DFT results

rev-vdW-DF2//r²SCAN+rVV10 run on initially bare Ir(100), after adsorbing 10.2 O per nm², reaction 1/2 O2(g) → O(surface), 1.18 nm² cell (remark: r2SCAN+rVV10 missed its lab check; a rebuilt layer, which a real surface needn't reach) finished: mean ΔE_rxn from zero up to this coverage = -1.82 eV, average reaction energy from 6.8 per nm² to this coverage = -1.23 eV
RPBE//r²SCAN+rVV10 run on S-covered ZrN(100) at a coverage of 9.5 S atoms/nm², starting from the clean surface, reaction H2S(g) → S(surface) + H2(g), 0.84 nm² cell (remark: not checked against measurements; a rebuilt layer, which a real surface needn't reach; the slab may be too thin) finished: mean ΔE_rxn from zero up to this coverage = -0.95 eV
r²SCAN+rVV10 run on O/Au(111) with 10.3 O atoms nm⁻² adsorbed on the originally clean surface, reaction 1/2 O2(g) → O(surface), 0.87 nm² cell (remark: this method missed its lab check; a rebuilt layer, which a real surface needn't reach) finished: mean ΔE_rxn from zero up to this coverage = -0.18 eV, average reaction energy from 6.9 per nm² to this coverage = -0.14 eV
HSE06//r²SCAN+rVV10 run on Ge(110), with one H on each top Ge atom, after replacing 6.6 H per nm² by Br, reaction H(surface) + 1/2 Br2(g) → Br(surface) + 1/2 H2(g), 1.36 nm² cell (remark: r2SCAN+rVV10 missed its lab check on metals) finished: mean ΔE_rxn from zero up to this coverage = -0.99 eV
RPBE//r²SCAN+rVV10 run on initially bare α-Al2O3(0001), after replacing 10.2 O per nm² by S, reaction O(surface) + 1/2 S2(g) → S(surface) + 1/2 O2(g), 1.37 nm² cell (remark: not checked against measurements; a rebuilt layer, which a real surface needn't reach) finished: mean ΔE_rxn from zero up to this coverage = 2.13 eV
r²SCAN+rVV10 run on reconstructed clean C54-TiSi2(001) after adsorption of 15.3 O per nm², reaction H2O(g) → O(surface) + H2(g), 1.57 nm² cell (remark: not checked against measurements; a rebuilt layer, which a real surface needn't reach) finished: mean ΔE_rxn from zero up to this coverage = -1.83 eV
HSE06//r²SCAN+rVV10 run on GaN(10-10) with 6.1 × 10¹⁴ OH cm⁻² replaced by Br, starting from one OH per top Ga and one H per top N, reaction OH(surface) + 1/2 Br2(g) → Br(surface) + 1/2 O2(g) + 1/2 H2(g), 0.99 nm² cell (remark: not checked against measurements) finished: mean ΔE_rxn from zero up to this coverage = 1.70 eV
r²SCAN+rVV10 run on Br/Ru(10-10) with 17.4 Br atoms nm⁻² adsorbed on the originally clean surface, reaction Br(g) → Br(surface), 0.92 nm² cell (remark: this method missed its lab check; a lower structure may exist; a rebuilt layer, which a real surface needn't reach; its electronic state is in doubt; r2SCAN+rVV10's magnetism here may be an artefact) finished: mean ΔE_rxn from zero up to this coverage = -2.53 eV
RPA@PBEsol//r²SCAN+rVV10 run on Br-covered InP(110) at a coverage of 4.1 Br atoms/nm², starting from the clean surface, reaction 1/2 Br2(g) → Br(surface), 1.47 nm² cell (remark: r2SCAN+rVV10 missed its lab check on metals; a rebuilt layer, which a real surface needn't reach) finished: mean ΔE_rxn from zero up to this coverage = -1.62 eV
HSE06//r²SCAN+rVV10 run on reconstructed bare β-Si3N4(0001) after substitution of Br for N (2.7 N sites per nm², 3 Br per site), reaction N(surface) + 3 HBr(g) → 3 Br(surface) + NH3(g), 1.50 nm² cell (remark: not checked against measurements; a rebuilt layer, which a real surface needn't reach; its edge-sharing tetrahedra may be unusually reactive) finished: mean ΔE_rxn from zero up to this coverage = -4.50 eV, average reaction energy from 2.0 per nm² to this coverage = 2.63 eV
RPBE//r²SCAN+rVV10 run on initially bare α-quartz SiO2(0001), closed by siloxane bridges, after replacing 2.8 O per nm² by S, reaction O(surface) + 1/2 S2(g) → S(surface) + 1/2 O2(g), 1.44 nm² cell (remark: not checked against measurements) finished: mean ΔE_rxn from zero up to this coverage = 2.74 eV
r²SCAN+rVV10 run on F/Cu(100) with 15.8 F atoms nm⁻² adsorbed on the originally clean surface, reaction 1/2 F2(g) → F(surface), 1.01 nm² cell (remark: this method missed its lab check; a rebuilt layer, which a real surface needn't reach) finished: mean ΔE_rxn from zero up to this coverage = -3.00 eV, average reaction energy from 11.8 per nm² to this coverage = -2.63 eV